Relaxed structures from a DFT study of C on Al's site next to C on O's site in Al2O3 (R-3c)

They can include metastable forms, forms that only their symmetry keeps from distorting, and reference structures, such as a clean host or a free molecule. Many lattices were held, and may come from another functional. Learned potentials proposed many of the starting structures, and made any amorphous part.

A supercell with the defect (75 Al, 2 C and 113 O atoms, net moment 1 μB), relaxed in HSE06:
190
Lattice="4.7596 10.9917 -4.3321 7.1393 -9.6178 -4.3321 -11.8989 -1.374 -4.3321" pbc="T T T"
Al -0.006 0.002 -11.082
Al 0.006 -2.743 -10.62
Al -2.38 1.369 -10.592
Al 2.375 1.373 -10.591
O 1.62 -2.77 -9.883
O -0.732 -1.252 -9.751
O -3.301 -0.009 -9.753
O -0.732 1.266 -9.751
O -3.102 2.851 -9.764
O -0.914 4.114 -9.756
O -3.098 5.381 -9.761
O -3.088 -5.386 -9.738
O -0.904 -4.117 -9.738
O -3.095 -2.863 -9.743
O 4.022 -1.291 -9.723
O 1.449 0.011 -9.745
O 6.208 -0.009 -9.745
O 4.019 1.242 -9.737
O 1.651 2.859 -9.749
Al 0.118 -5.485 -8.982
Al 2.325 -1.435 -8.986
Al -4.726 -5.487 -8.885
Al -2.372 -1.375 -8.908
Al 7.14 -1.381 -8.912
Al -0.002 2.748 -8.909
Al 4.752 2.72 -8.889
Al -4.753 2.753 -8.915
Al -2.384 6.869 -8.907
Al -4.75 -8.242 -8.421
Al -2.336 -4.129 -8.421
Al -4.756 -0.004 -8.43
Al 0.004 -0.004 -8.433
Al 4.744 -0.037 -8.425
Al 9.517 0 -8.427
Al -2.386 4.132 -8.414
Al 2.38 4.115 -8.421
Al -4.761 8.225 -8.408
O -6.226 2.691 -7.652
O -3.838 -9.612 -7.583
O -6.413 -8.35 -7.598
O -1.644 -8.355 -7.58
O -4.015 -6.756 -7.58
O 0.743 -6.748 -7.568
O -6.2 -5.499 -7.573
O -1.41 -5.478 -7.557
O -4.007 -4.234 -7.58
C 1.095 -4.175 -7.594
O 5.501 -4.239 -7.57
C 2.438 -4.126 -7.571
O -6.408 -2.642 -7.59
O -1.635 -2.634 -7.57
O 7.874 -2.639 -7.576
O -3.83 -1.377 -7.583
O 0.95 -1.395 -7.566
O 5.671 -1.402 -7.578
O 10.429 -1.369 -7.584
O 3.102 -0.213 -7.565
O -6.411 -0.127 -7.592
O -1.64 -0.111 -7.574
O 7.86 -0.116 -7.586
O -4.016 1.468 -7.586
O 0.735 1.474 -7.58
O 5.476 1.461 -7.582
O 10.239 1.493 -7.588
O 3.297 2.724 -7.585
O 8.057 2.747 -7.591
O -1.449 2.751 -7.578
O -4.025 3.99 -7.62
O 0.738 4.006 -7.583
O 5.478 3.995 -7.572
O -6.419 5.622 -7.61
O -1.602 5.617 -7.634
O 3.113 5.608 -7.589
O -3.818 6.87 -7.607
O 0.933 6.879 -7.586
O -1.641 8.145 -7.581
O -6.441 8.168 -7.633
O -4.035 9.727 -7.575
O 3.183 -5.274 -7.507
O 3.105 -2.942 -7.549
Al -7.132 1.369 -6.752
Al -7.133 -6.874 -6.729
Al -2.372 -6.87 -6.742
Al 2.337 -6.89 -6.684
Al -4.752 -2.752 -6.741
Al 4.826 -2.776 -6.693
Al 9.534 -2.752 -6.735
Al -0.023 -2.704 -6.675
Al -2.371 1.382 -6.738
Al 2.38 1.36 -6.742
Al 7.133 1.368 -6.743
Al 0.009 5.501 -6.75
Al 4.754 5.492 -6.725
Al -2.386 9.614 -6.739
Al -4.754 5.486 -6.575
Al 2.37 -9.627 -6.258
Al -7.136 -1.374 -6.26
Al -2.391 -1.359 -6.255
Al 7.162 -1.375 -6.257
Al -9.504 2.745 -6.252
Al -4.754 2.733 -6.305
Al 0.01 2.754 -6.259
Al -2.374 6.86 -6.288
Al 2.382 6.876 -6.254
Al -4.753 -5.496 -6.246
Al -0.039 -5.521 -6.223
Al 4.813 -5.485 -6.213
Al 2.345 -1.333 -6.198
Al 4.758 2.741 -6.249
Al 7.141 6.871 -6.228
O -5.534 4.133 -5.592
O -3.205 5.482 -5.542
O 4.02 -9.719 -5.418
O 1.643 -8.141 -5.402
O 6.4 -8.116 -5.425
O -0.926 -6.891 -5.402
O 3.821 -6.845 -5.436
O -3.097 -5.606 -5.415
O 1.626 -5.617 -5.376
O 6.437 -5.598 -5.403
O -5.481 -4 -5.426
O -0.716 -4 -5.405
O 4.051 -4.026 -5.373
O 6.234 -2.751 -5.404
O -8.057 -2.741 -5.424
O -3.295 -2.74 -5.413
O -10.245 -1.475 -5.423
O -5.483 -1.484 -5.421
O -0.735 -1.468 -5.401
O 4.023 -1.516 -5.439
O -7.869 0.106 -5.42
O -3.111 0.127 -5.412
O 1.631 0.132 -5.401
O 6.411 0.097 -5.419
O -10.438 1.373 -5.415
O -5.683 1.356 -5.43
O -0.928 1.395 -5.406
O 3.833 1.354 -5.427
O -7.86 2.629 -5.412
O 1.659 2.637 -5.417
O 6.42 2.621 -5.431
O -3.118 2.659 -5.393
O -0.704 4.237 -5.417
O 4.024 4.228 -5.426
O 1.47 5.499 -5.417
O 6.213 5.49 -5.43
O -0.711 6.759 -5.424
O 4.026 6.759 -5.424
O 1.647 8.363 -5.419
O 6.41 8.365 -5.426
O 3.825 9.623 -5.424
O 1.47 -2.702 -5.347
Al -2.388 4.203 -4.652
Al 4.752 -8.237 -4.576
Al -2.38 -4.117 -4.566
Al -9.515 -0.005 -4.575
Al -4.766 0.007 -4.579
Al -0.024 0.024 -4.551
Al 4.762 -0.012 -4.576
Al 2.39 4.125 -4.573
Al 4.763 8.24 -4.573
Al 2.375 -4.119 -4.524
Al 2.366 -6.87 -4.059
Al 4.765 -2.762 -4.06
Al -4.76 -2.741 -4.095
Al 0.004 -2.735 -4.051
Al -7.14 1.382 -4.108
Al -2.4 1.411 -4.093
Al 2.376 1.382 -4.087
Al 0.015 5.496 -4.101
Al 4.782 5.5 -4.076
O -4.032 -1.245 -3.252
O 3.299 -0.007 -3.266
O 3.108 2.854 -3.25
O 3.107 -5.386 -3.242
O 0.921 -4.119 -3.236
O 3.114 -2.86 -3.235
O -1.651 -2.849 -3.247
O 0.719 -1.241 -3.233
O -6.221 0.007 -3.245
O -1.472 0.027 -3.247
O -4.046 1.3 -3.244
O 0.716 1.281 -3.25
O -1.718 2.915 -3.236
O 0.925 4.124 -3.248
O 3.117 5.378 -3.246
Al -2.382 -1.36 -2.406
Al 2.38 -1.367 -2.392
Al -0.003 2.761 -2.41
Al -0.002 0.008 -1.912
